DFT results

| formula | space group | system | method | volume [Å³ per atom] |
|---|---|---|---|---|
| Hf2MoCo6Al3 | P4/mmm | - | GGA-PBEsol | 13.0 |
| Zr2Rh2GaAl | P-6m2 | - | GGA-PBEsol | 16.2 |
| YIn2BiTe4 | P2/m | - | r²SCAN | 34.3 |
| HfTi5C4 | P3m1 | - | r²SCAN | 12.8 |
| Zr2VSi2 | P4/mbm | - | PET-OMat-S (machine-learned potential) | 17.1 |
| RbVS2O8 | C2/m | - | r²SCAN | 14.5 |
| Cu2ZnGeS2Se2 | Fmm2 | - | SevenNet-l3i5 (machine-learned potential) | 20.7 |
| Mn3Ge | P63/mmc | uniaxial [1-100] strain of +0.8% | GGA-PBEsol | 11.5 |